Calculated properties

According to r2SCAN+rVV10, monoclinic P21/c ZrO2 with 6.25% cation-site Pr doping and 1.56% of O sites vacant for charge compensation (0 GPa, Zr30Pr2O63 quasirandom supercell, single configuration) has a Pr effective coordination number of 6.3, a mean bond length of praseodymium atoms of 2.336 Å, a Zr effective coordination number of 6.6, a mean bond length of zirconium atoms of 2.142 Å, an O effective coordination number of 3.4 and a mean bond length of oxygen atoms of 2.148 Å.
According to r2SCAN+rVV10, monoclinic P21/c HfO2 with 12.5% cation-site Pr doping and 3.12% of O sites vacant for charge compensation (0 GPa, Hf28Pr4O62 quasirandom supercell, single configuration) has a Pr effective coordination number of 6.6, a mean bond length of praseodymium atoms of 2.365 Å, a Hf effective coordination number of 6.5, a mean bond length of hafnium atoms of 2.123 Å, an O effective coordination number of 3.3 and a mean bond length of oxygen atoms of 2.137 Å.